Relaxed structures from a DFT study of these cases:
- C on Ga's site with added H near the interface of SiO2 on the polar faces of GaN
- C on Ga's site near the interface of SiO2 on the polar faces of GaN

They can include metastable forms and reference structures, such as a clean host or a free molecule. Learned potentials proposed many of the starting structures, and made any amorphous part.

A periodic cell (CGa78H7N75O73Si33, charge +2), relaxed in r2SCAN:
267
Lattice="11.4786 0 0 -0.4415 11.4701 0 0.483 -0.349 25.1699" pbc="T T T"
N 2.262 8.864 0.394
N 8.485 7.195 0.489
N 4.599 11.186 0.575
N 9.373 4.194 0.704
N 6.267 4.852 0.716
N 3.183 5.722 0.689
N 0.117 6.489 0.703
N 1.881 0.475 0.847
N 5.408 8.011 0.783
N 10.692 9.576 0.831
N 7.73 10.408 0.813
N 10.311 1.203 0.904
N 7.199 1.933 0.901
N 0.994 3.476 0.853
N 4.101 2.751 0.97
Ga 3.993 9.446 1.058
Ga 1.869 7.074 1.239
Ga 10.268 7.741 1.25
Ga 7.309 8.593 1.209
Ga 3.702 0.918 1.342
Ga 8.013 5.438 1.258
Ga 4.963 6.084 1.281
Ga 1.006 10.111 1.309
Ga 6.757 0.131 1.382
Ga 8.978 2.444 1.436
Ga 2.735 3.998 1.443
Ga 11.114 4.753 1.354
Ga 0.553 1.713 1.503
Ga 5.878 3.178 1.526
Ga 9.455 10.917 1.496
Ga 5.372 8.084 3.082
N 4.02 9.388 3.114
N 1.886 7.058 3.243
N 7.205 8.562 3.204
N 3.665 0.911 3.335
N 11.134 4.735 3.323
N 8.04 5.51 3.261
N 4.96 6.242 3.255
N 10.232 7.786 3.25
N 1.002 10.083 3.281
N 6.74 0.133 3.351
N 0.57 1.688 3.429
N 8.94 2.448 3.397
N 5.855 3.212 3.447
N 2.753 3.995 3.382
N 9.398 10.854 3.427
Ga 3.194 5.788 3.945
Ga 0.1 6.531 3.905
Ga 8.487 7.27 3.926
Ga 2.324 8.826 3.906
Ga 4.531 11.103 3.94
Ga 1.898 0.39 3.971
Ga 10.276 1.181 4.036
Ga 7.182 1.921 4.018
Ga 4.07 2.694 4.014
Ga 0.983 3.484 4.007
Ga 9.365 4.25 3.966
Ga 6.305 5.016 3.98
Ga 10.727 9.551 3.954
Ga 7.618 10.329 3.968
H 5.509 7.935 5.025
N 1.889 0.381 5.928
N 0.989 3.468 5.943
N 9.353 4.256 5.922
N 6.281 5.024 5.947
N 3.226 5.773 5.912
N 0.108 6.53 5.885
N 8.477 7.29 5.913
N 2.351 8.827 5.89
N 10.74 9.559 5.913
N 7.617 10.316 5.946
N 4.54 11.08 5.926
N 10.273 1.164 5.987
N 7.158 1.927 5.959
N 4.069 2.693 5.971
N 5.429 8.036 6.022
Ga 11.135 4.733 6.546
Ga 1.88 7.038 6.51
Ga 4.09 9.323 6.524
Ga 6.747 0.145 6.581
Ga 3.641 0.89 6.575
Ga 0.588 1.673 6.586
Ga 8.93 2.459 6.556
Ga 5.843 3.226 6.58
Ga 2.739 3.991 6.577
Ga 8.045 5.511 6.612
Ga 4.959 6.25 6.587
Ga 10.254 7.798 6.555
Ga 7.202 8.559 6.58
Ga 1.008 10.085 6.591
Ga 9.409 10.821 6.566
N 1.894 7.039 8.432
N 6.76 0.166 8.53
N 3.678 0.837 8.524
N 0.613 1.655 8.54
N 8.912 2.455 8.478
N 5.825 3.322 8.526
N 2.756 4.052 8.517
N 11.133 4.712 8.484
N 10.162 7.805 8.509
N 9.38 10.759 8.515
N 8.017 5.513 8.568
N 5.077 6.684 8.595
N 6.791 8.454 8.596
N 4.405 9.045 8.557
N 1.062 10.055 8.565
C 5.425 8.057 8.696
Ga 10.252 1.156 9.04
Ga 0.103 6.522 9.024
Ga 4.056 2.721 9.096
Ga 7.151 1.994 9.167
Ga 0.979 3.464 9.22
Ga 9.371 4.216 9.16
Ga 3.193 5.841 9.24
Ga 2.367 8.731 9.191
Ga 10.742 9.526 9.247
Ga 7.597 10.35 9.234
Ga 4.604 11.089 9.191
Ga 1.919 0.379 9.267
Ga 6.277 5.076 9.323
Ga 8.413 7.263 9.275
N 10.222 1.17 10.907
N 0.223 6.529 10.877
N 3.98 2.745 10.967
N 7.115 1.955 11.1
N 9.351 4.21 11.085
N 3.251 5.771 11.128
N 2.41 8.798 11.091
N 7.725 10.339 11.14
N 4.537 11.115 11.126
N 0.896 3.428 11.226
N 8.49 7.278 11.206
N 1.931 0.402 11.298
N 6.204 4.967 11.284
N 10.795 9.482 11.262
Ga 11.104 4.848 11.635
N 5.49 8.041 11.556
Ga 4.181 9.286 11.592
Ga 6.797 0.152 11.743
Ga 0.422 1.558 11.741
Ga 8.92 2.416 11.691
Ga 10.341 7.591 11.71
Ga 9.53 10.894 11.717
Ga 3.758 1.032 11.775
Ga 5.709 3.12 11.764
Ga 2.72 3.999 11.819
Ga 8.011 5.45 11.813
Ga 1.903 7.005 11.807
Ga 1.113 10.025 11.927
Ga 7.237 8.604 12.004
Ga 4.925 6.297 12.081
O 10.617 6.065 13.063
O 10.958 0.336 13.2
O 4.889 2.026 13.214
H 2.728 3.965 13.341
H 1.682 6.924 13.311
O 8.951 2.011 13.447
O 6.237 11.281 13.472
O 8.189 5.302 13.589
O 1.501 9.746 13.655
O 7.588 8.986 13.752
O 4.781 6.197 13.896
Si 9.836 0.959 14.29
Si 9.611 5.589 14.276
Si 7.126 10.371 14.465
Si 4.973 2.425 14.829
O 8.511 11.184 14.826
O 6.093 3.615 14.868
O 3.198 8.06 14.881
Si 2.415 9.476 14.947
O 10.172 4.26 14.968
O 3.571 10.629 14.954
Si 3.918 6.64 15.186
O 3.525 2.94 15.319
O 9.631 6.839 15.297
O 2.759 5.506 15.42
O 10.611 1.702 15.485
O 5.435 1.192 15.749
O 0.996 3.495 15.72
O 6.119 10.236 15.74
Si 10.909 3.223 15.968
Si 2.501 4.012 15.979
O 7.37 5.851 16.034
Si 4.747 11.072 15.989
Si 6.785 4.319 16.165
O 1.549 9.552 16.295
Si 8.518 6.95 16.456
O 4.767 6.798 16.594
O 7.917 3.309 16.715
O 8.187 8.526 16.675
O 10.506 9.869 16.853
O 5.618 4.442 17.289
O 10.355 3.368 17.497
Si 0.501 9.585 17.499
Si 9.031 9.651 17.499
O 4.221 10.807 17.493
O 2.666 4.035 17.563
O 8.12 10.973 17.695
Si 5.267 5.92 17.885
O 9.115 6.464 17.879
Si 8.823 3.206 18.066
O 0.528 8.157 18.285
O 0.915 10.782 18.531
O 6.6 6.416 18.709
O 8.576 1.818 18.837
Si 2.746 4.842 18.943
Si 4.875 -0.173 19.022
Si 8.01 0.317 18.999
O 4.069 5.784 18.956
O 9.389 9.189 19.02
O 6.418 0.276 19.147
O 8.357 4.357 19.119
Si 8.135 5.963 19.073
O 1.454 5.788 19.177
O 3.988 1.162 19.296
Si 0.998 7.288 19.569
O 2.866 3.659 20.016
O 4.029 10.046 20.006
Si 1.19 -0.153 20.058
O 2.279 8.026 20.227
O 1.635 1.385 20.296
Si 3.105 2.095 20.294
O 8.141 11.073 20.349
Si 9.428 10.104 20.363
O 8.598 6.624 20.468
O 10.692 11.098 20.495
O 11.244 7.14 20.639
Si 2.868 9.364 20.915
O 1.673 10.443 21.055
Si 9.782 7.373 21.273
O 9.472 8.952 21.491
O 3.934 2.195 21.684
O 5.338 0.036 22.303
O 3.235 8.919 22.458
Si 4.82 1.472 22.788
O 9.685 6.753 22.808
O 4.921 4.445 23.515
O 2.316 5.074 23.51
O 1.065 7.67 23.497
O 6.053 2.207 23.568
O 9.747 2.222 23.638
O 8.368 4.435 23.625
O 11.07 4.572 23.55
O 5.701 8.989 23.557
O 7.827 -0.232 23.743
O 1.126 1.235 23.747
O 6.978 6.574 23.688
Si 2.237 8.725 23.729
Ga 5.636 10.762 23.745
O 4.301 6.894 23.827
O 9.951 10.651 23.812
Ga 6.617 3.962 23.92
Ga 0.744 5.911 23.885
Si 8.552 7.036 23.911
O 8.326 8.63 23.862
O 1.608 10.224 23.858
O 3.711 1.025 23.961
Si 9.788 3.766 24.04
Ga 10.862 0.904 24.082
Si 3.764 5.368 24.052
Si 5.74 7.549 24.127
Si 2.307 0.296 24.247
Si 8.475 10.187 24.2
H 7.656 1.558 25.044
H 1.486 3.065 24.999
H 11.118 9.349 24.982
H 4.66 2.425 25.123

A periodic cell (CGa78H7N75O73Si33, charge +2), relaxed in r2SCAN:
267
Lattice="11.4786 0 0 -0.4415 11.4701 0 0.483 -0.349 25.1699" pbc="T T T"
N 2.304 8.858 0.422
N 8.468 7.209 0.499
N 4.604 11.129 0.592
N 9.388 4.19 0.699
N 6.256 4.89 0.737
N 3.223 5.744 0.705
N 0.124 6.492 0.699
N 5.416 8.021 0.671
N 1.895 0.472 0.847
N 1.02 3.477 0.842
N 10.715 9.576 0.818
N 7.732 10.374 0.838
N 10.323 1.197 0.9
N 7.2 1.939 0.892
N 4.117 2.738 0.964
Ga 8.021 5.441 1.236
Ga 1.883 7.074 1.232
Ga 10.263 7.747 1.218
Ga 4.072 9.364 1.169
Ga 3.725 0.897 1.321
Ga 11.134 4.75 1.33
Ga 5 6.208 1.331
Ga 7.209 8.566 1.274
Ga 1.034 10.102 1.294
Ga 6.764 0.127 1.36
Ga 8.983 2.435 1.413
Ga 2.768 4.009 1.422
Ga 0.57 1.714 1.486
Ga 5.885 3.198 1.511
Ga 9.464 10.902 1.479
N 1.899 7.057 3.242
N 10.261 7.793 3.226
N 7.195 8.56 3.244
N 4.084 9.34 3.192
N 6.754 0.143 3.344
N 3.681 0.909 3.328
N 11.162 4.734 3.302
N 8.067 5.509 3.252
N 4.983 6.262 3.288
N 1.022 10.085 3.274
N 0.585 1.688 3.418
N 8.952 2.44 3.381
N 5.87 3.209 3.439
N 2.773 3.989 3.37
N 9.421 10.856 3.418
Ga 5.411 8.067 3.809
Ga 1.915 0.39 3.948
Ga 9.395 4.239 3.912
Ga 6.318 5.013 3.937
Ga 3.213 5.782 3.917
Ga 0.117 6.533 3.874
Ga 8.514 7.289 3.868
Ga 2.344 8.829 3.891
Ga 10.748 9.553 3.929
Ga 7.637 10.337 3.935
Ga 4.545 11.099 3.922
Ga 10.293 1.18 4.012
Ga 7.192 1.923 4.001
Ga 4.088 2.692 3.993
Ga 1.006 3.482 3.98
N 5.42 8.064 5.788
N 1.901 0.387 5.917
N 1.014 3.466 5.925
N 9.401 4.24 5.872
N 6.319 5.044 5.928
N 3.236 5.778 5.901
N 0.112 6.535 5.869
N 8.5 7.327 5.862
N 2.354 8.834 5.887
N 10.753 9.567 5.9
N 7.622 10.339 5.93
N 4.551 11.096 5.923
N 10.284 1.166 5.976
N 7.162 1.955 5.962
N 4.09 2.704 5.969
Ga 8.119 5.541 6.437
Ga 7.147 8.561 6.442
Ga 4.125 9.307 6.442
Ga 3.653 0.895 6.549
Ga 8.944 2.462 6.525
Ga 11.167 4.733 6.508
Ga 4.991 6.321 6.461
Ga 1.887 7.045 6.473
Ga 10.261 7.812 6.525
Ga 9.413 10.821 6.536
Ga 6.753 0.164 6.558
Ga 0.598 1.675 6.56
Ga 5.853 3.266 6.56
Ga 2.759 4 6.55
Ga 1.019 10.091 6.566
H 7.389 4.829 8.417
N 8.171 5.489 8.429
N 1.865 7.055 8.406
N 6.759 0.195 8.519
N 3.676 0.839 8.511
N 0.612 1.652 8.526
N 8.915 2.459 8.462
N 2.76 4.042 8.504
N 11.182 4.705 8.458
N 10.126 7.79 8.491
N 4.41 9.046 8.534
N 9.38 10.757 8.494
N 5.824 3.402 8.551
N 5.057 6.694 8.558
N 6.778 8.447 8.555
N 1.051 10.053 8.55
C 5.42 8.076 8.669
Ga 10.253 1.144 9.016
Ga 0.081 6.528 8.998
Ga 4.041 2.698 9.085
Ga 9.469 4.176 9.143
Ga 1.911 0.371 9.245
Ga 7.155 2.02 9.169
Ga 0.996 3.448 9.206
Ga 3.105 5.844 9.206
Ga 8.357 7.279 9.227
Ga 2.366 8.742 9.157
Ga 10.729 9.517 9.22
Ga 7.595 10.359 9.193
Ga 4.607 11.089 9.159
Ga 5.832 5.122 9.523
N 10.214 1.165 10.887
N 0.216 6.525 10.855
N 3.983 2.736 10.961
N 7.109 1.959 11.102
N 9.35 4.208 11.06
N 3.263 5.763 11.098
N 2.402 8.794 11.064
N 7.715 10.328 11.105
N 4.532 11.109 11.1
N 0.894 3.422 11.222
N 8.462 7.262 11.159
N 10.781 9.472 11.243
N 1.92 0.392 11.283
N 6.158 4.966 11.378
Ga 11.106 4.847 11.629
N 5.47 8.032 11.582
Ga 4.169 9.286 11.573
Ga 6.793 0.139 11.717
Ga 0.413 1.548 11.73
Ga 8.92 2.411 11.678
Ga 10.321 7.585 11.676
Ga 9.517 10.886 11.695
Ga 3.742 1.013 11.755
Ga 5.698 3.081 11.815
Ga 2.719 3.992 11.809
Ga 8.011 5.446 11.787
Ga 1.895 7.007 11.775
Ga 1.101 10.015 11.91
Ga 7.224 8.603 11.986
Ga 4.886 6.325 12.17
O 10.599 6.074 13.041
O 10.947 0.331 13.181
O 4.865 2.011 13.225
H 2.757 3.997 13.332
H 1.717 6.893 13.283
O 8.952 2.017 13.434
O 6.236 11.279 13.447
O 8.183 5.293 13.562
O 1.504 9.732 13.635
O 7.598 8.992 13.726
O 4.765 6.194 13.964
Si 9.832 0.958 14.277
Si 9.6 5.587 14.263
Si 7.121 10.371 14.448
Si 4.956 2.42 14.841
O 8.501 11.189 14.812
O 6.079 3.608 14.863
O 10.175 4.258 14.943
O 3.165 8.055 14.907
Si 2.396 9.48 14.949
O 3.561 10.623 14.949
Si 3.887 6.647 15.244
O 3.511 2.943 15.324
O 9.613 6.832 15.284
O 10.61 1.702 15.468
O 2.735 5.506 15.461
O 5.425 1.184 15.75
O 0.987 3.493 15.729
O 6.108 10.229 15.715
Si 10.898 3.223 15.959
Si 2.489 4.005 16.008
O 7.351 5.853 16.015
Si 4.738 11.062 15.988
Si 6.769 4.322 16.161
O 1.52 9.574 16.285
Si 8.503 6.945 16.451
O 4.74 6.814 16.642
O 7.902 3.314 16.709
O 8.175 8.52 16.667
O 10.49 9.864 16.856
O 5.599 4.447 17.279
O 10.338 3.368 17.481
Si 0.487 9.59 17.505
Si 9.015 9.643 17.501
O 4.217 10.799 17.491
O 2.663 4.01 17.588
O 8.1 10.963 17.688
Si 5.257 5.913 17.914
O 9.102 6.451 17.868
Si 8.809 3.202 18.061
O 0.531 8.161 18.289
O 0.903 10.789 18.531
O 6.599 6.404 18.718
O 8.57 1.81 18.822
Si 4.863 -0.17 19.023
Si 7.997 0.31 18.996
Si 2.736 4.826 18.968
O 4.069 5.754 18.988
O 9.371 9.181 19.019
O 6.406 0.282 19.139
O 8.352 4.349 19.117
Si 8.137 5.956 19.08
O 1.45 5.786 19.171
O 3.975 1.166 19.288
Si 1.001 7.288 19.574
O 2.841 3.647 20.045
O 4.016 10.053 20.005
Si 1.179 -0.162 20.066
O 2.291 8.014 20.226
O 1.635 1.369 20.32
Si 3.103 2.084 20.314
O 8.128 11.066 20.343
Si 9.416 10.097 20.364
O 8.613 6.615 20.467
O 10.676 11.097 20.485
O 11.25 7.14 20.644
Si 2.866 9.357 20.921
O 1.651 10.416 21.054
Si 9.789 7.367 21.288
O 9.476 8.946 21.487
O 3.954 2.181 21.687
O 5.369 0.04 22.311
O 3.251 8.929 22.456
Si 4.848 1.47 22.8
O 9.693 6.753 22.821
O 5.743 8.959 23.393
O 4.928 4.457 23.506
O 11.081 4.57 23.541
O 2.33 5.042 23.549
O 1.115 7.654 23.502
O 6.064 2.228 23.58
O 9.769 2.216 23.629
O 8.378 4.424 23.637
O 6.987 6.557 23.639
O 1.139 1.206 23.735
Ga 5.624 10.7 23.743
O 7.808 -0.242 23.8
O 4.288 6.904 23.786
O 8.326 8.631 23.843
Si 2.286 8.707 23.75
O 9.937 10.645 23.824
Ga 6.618 3.996 23.938
Ga 0.764 5.901 23.888
Si 8.545 7.042 23.918
O 1.637 10.202 23.875
O 3.729 1.011 23.962
Si 9.802 3.761 24.035
Ga 10.873 0.891 24.078
Si 3.782 5.378 24.066
Si 5.747 7.554 24.059
Si 2.325 0.281 24.247
Si 8.464 10.171 24.227
H 7.648 1.561 25.034
H 1.517 3.069 24.987
H 11.141 9.357 24.971
H 4.685 2.418 25.118

A periodic cell (CGa78H7N75O73Si33, charge +2), relaxed in r2SCAN:
267
Lattice="11.4786 0 0 -0.4415 11.4701 0 0.483 -0.349 25.1699" pbc="T T T"
N 2.291 8.851 0.425
N 8.454 7.199 0.502
N 4.592 11.12 0.59
N 9.372 4.181 0.702
N 6.244 4.879 0.737
N 3.21 5.736 0.707
N 0.106 6.482 0.708
N 5.406 8.012 0.672
N 1.88 0.463 0.848
N 1 3.468 0.845
N 10.699 9.564 0.825
N 7.72 10.361 0.843
N 10.309 1.189 0.907
N 7.19 1.929 0.899
N 4.103 2.728 0.962
Ga 8.006 5.432 1.243
Ga 1.868 7.066 1.23
Ga 10.243 7.737 1.228
Ga 4.062 9.356 1.166
Ga 3.712 0.886 1.318
Ga 11.113 4.739 1.339
Ga 4.99 6.199 1.329
Ga 7.199 8.553 1.283
Ga 1.018 10.094 1.293
Ga 6.753 0.115 1.361
Ga 8.971 2.429 1.425
Ga 2.752 3.997 1.415
Ga 0.556 1.704 1.491
Ga 5.871 3.189 1.513
Ga 9.45 10.893 1.486
N 1.882 7.046 3.245
N 10.236 7.782 3.239
N 4.075 9.332 3.188
N 6.744 0.127 3.344
N 3.667 0.898 3.326
N 11.134 4.719 3.314
N 8.049 5.498 3.254
N 4.975 6.252 3.285
N 7.188 8.544 3.254
N 1.006 10.077 3.275
N 0.573 1.679 3.424
N 8.941 2.436 3.392
N 5.855 3.196 3.44
N 2.754 3.976 3.364
N 9.411 10.847 3.425
Ga 5.402 8.058 3.808
Ga 1.903 0.381 3.95
Ga 9.363 4.238 3.945
Ga 6.307 5 3.948
Ga 3.207 5.766 3.892
Ga 0.092 6.519 3.865
Ga 8.494 7.263 3.903
Ga 2.335 8.825 3.876
Ga 10.734 9.542 3.936
Ga 7.628 10.323 3.941
Ga 4.534 11.091 3.921
Ga 10.28 1.172 4.02
Ga 7.18 1.908 3.998
Ga 4.072 2.68 3.99
Ga 0.988 3.474 3.985
N 5.411 8.06 5.785
N 1.893 0.379 5.923
N 7.154 1.929 5.949
N 0.994 3.464 5.933
N 9.35 4.246 5.91
N 6.285 5.022 5.929
N 3.233 5.761 5.881
N 0.09 6.517 5.863
N 8.476 7.283 5.903
N 2.347 8.822 5.876
N 10.749 9.553 5.912
N 7.621 10.322 5.936
N 4.539 11.089 5.922
N 10.276 1.158 5.983
N 4.066 2.694 5.963
Ga 4.982 6.316 6.447
Ga 1.883 7.011 6.363
Ga 4.118 9.302 6.439
Ga 8.927 2.451 6.533
Ga 2.744 3.995 6.548
Ga 11.128 4.718 6.511
Ga 10.239 7.795 6.528
Ga 7.141 8.546 6.456
Ga 9.41 10.812 6.547
Ga 6.747 0.145 6.555
Ga 3.645 0.891 6.557
Ga 0.589 1.669 6.565
Ga 5.841 3.233 6.553
Ga 8.043 5.507 6.582
Ga 1.021 10.086 6.565
H 1.182 7.949 8.21
N 1.785 7.123 8.35
N 6.767 0.17 8.515
N 3.673 0.86 8.519
N 0.62 1.657 8.532
N 8.905 2.444 8.464
N 5.818 3.324 8.51
N 2.743 4.117 8.502
N 11.111 4.671 8.462
N 5.043 6.704 8.547
N 10.161 7.798 8.5
N 6.769 8.448 8.55
N 4.41 9.069 8.537
N 9.397 10.752 8.507
N 8.011 5.513 8.55
N 1.103 10.027 8.57
C 5.421 8.068 8.664
Ga 10.253 1.155 9.023
Ga -0.012 6.44 9.046
Ga 7.147 1.996 9.147
Ga 4.049 2.748 9.076
Ga 9.344 4.197 9.145
Ga 0.978 3.464 9.212
Ga 3.263 5.862 9.225
Ga 8.386 7.273 9.239
Ga 10.747 9.523 9.249
Ga 7.601 10.349 9.203
Ga 4.616 11.128 9.179
Ga 1.922 0.389 9.258
Ga 6.275 5.073 9.288
Ga 2.538 8.857 9.261
N 10.222 1.179 10.892
N 3.97 2.769 10.949
N 0.223 6.53 10.872
N 7.111 1.969 11.085
N 9.347 4.218 11.073
N 3.245 5.809 11.099
N 2.438 8.822 11.135
N 7.725 10.346 11.115
N 4.536 11.137 11.117
N 0.895 3.438 11.222
N 8.486 7.289 11.177
N 1.93 0.411 11.295
N 6.194 4.985 11.258
N 10.8 9.485 11.262
Ga 11.096 4.847 11.644
N 5.494 8.062 11.574
Ga 6.805 0.166 11.727
Ga 0.418 1.565 11.733
Ga 8.916 2.423 11.675
Ga 5.705 3.137 11.747
Ga 10.331 7.597 11.704
Ga 4.211 9.327 11.667
Ga 9.525 10.902 11.7
Ga 3.756 1.055 11.767
Ga 2.717 4.022 11.8
Ga 8.005 5.463 11.789
Ga 1.899 7.021 11.802
Ga 1.105 10.045 11.945
Ga 7.248 8.616 11.995
Ga 4.933 6.317 12.077
O 10.605 6.08 13.052
O 10.954 0.342 13.186
O 4.88 2.043 13.198
H 2.751 4.043 13.322
H 1.666 6.922 13.301
O 8.944 2.014 13.43
O 6.225 11.261 13.448
O 8.176 5.328 13.566
O 7.61 8.996 13.741
O 1.483 9.747 13.669
O 4.773 6.188 13.884
Si 9.832 0.969 14.278
Si 9.594 5.601 14.267
Si 7.126 10.374 14.455
Si 4.965 2.436 14.819
O 8.502 11.2 14.814
O 6.091 3.62 14.859
O 10.158 4.263 14.94
O 3.204 8.063 14.855
Si 2.411 9.472 14.954
O 3.565 10.627 14.95
Si 3.921 6.643 15.181
O 3.516 2.954 15.304
O 9.63 6.843 15.293
O 2.757 5.517 15.421
O 10.613 1.715 15.464
O 5.425 1.196 15.727
O 0.987 3.518 15.701
O 6.116 10.242 15.725
Si 10.901 3.237 15.952
Si 2.494 4.023 15.979
O 7.38 5.845 16.026
Si 4.744 11.077 15.985
Si 6.784 4.318 16.162
O 1.558 9.528 16.307
Si 8.52 6.951 16.459
O 4.777 6.807 16.581
O 7.909 3.301 16.709
O 8.188 8.527 16.674
O 10.514 9.858 16.853
O 5.612 4.448 17.277
O 10.347 3.38 17.478
Si 0.505 9.572 17.512
Si 9.038 9.647 17.502
O 4.226 10.815 17.489
O 2.652 4.037 17.562
O 8.13 10.972 17.69
Si 5.27 5.927 17.878
O 9.119 6.463 17.878
Si 8.819 3.206 18.06
O 0.527 8.147 18.299
O 0.922 10.775 18.533
O 6.606 6.418 18.698
O 8.586 1.816 18.829
Si 2.75 4.84 18.947
O 4.067 5.792 18.94
Si 4.883 -0.175 19.026
Si 8.02 0.314 18.998
O 9.394 9.187 19.021
O 6.428 0.27 19.139
O 8.352 4.357 19.109
Si 8.139 5.965 19.076
O 1.46 5.784 19.193
O 4.001 1.162 19.299
Si 1 7.283 19.589
O 2.895 3.656 20.014
O 4.033 10.042 20.001
Si 1.198 -0.15 20.06
O 2.278 8.031 20.239
O 1.642 1.39 20.284
Si 3.119 2.091 20.303
O 8.152 11.072 20.347
Si 9.437 10.1 20.368
O 8.604 6.621 20.47
O 10.701 11.096 20.492
O 11.246 7.127 20.655
Si 2.875 9.369 20.926
O 1.686 10.456 21.06
Si 9.784 7.364 21.293
O 9.486 8.947 21.491
O 3.937 2.18 21.696
O 5.362 0.037 22.307
O 3.245 8.933 22.464
Si 4.834 1.463 22.802
O 9.683 6.746 22.824
O 5.734 8.952 23.394
O 4.916 4.452 23.506
O 11.068 4.559 23.547
O 1.109 7.641 23.503
O 6.047 2.22 23.586
O 9.755 2.207 23.633
O 8.365 4.414 23.635
O 2.317 5.034 23.554
O 6.976 6.548 23.64
O 1.125 1.199 23.738
Ga 5.614 10.694 23.741
O 7.798 -0.25 23.805
O 4.277 6.898 23.789
O 8.315 8.622 23.843
Si 2.275 8.699 23.752
O 9.926 10.636 23.833
Ga 6.605 3.988 23.94
Ga 0.749 5.891 23.893
Si 8.533 7.033 23.92
O 1.615 10.191 23.879
O 3.716 0.993 23.962
Si 9.787 3.751 24.038
Ga 10.858 0.883 24.084
Si 3.77 5.372 24.067
Si 5.737 7.546 24.059
Si 2.309 0.27 24.248
Si 8.453 10.16 24.232
H 7.643 1.553 25.041
H 1.491 3.059 24.99
H 11.123 9.343 24.978
H 4.676 2.408 25.116
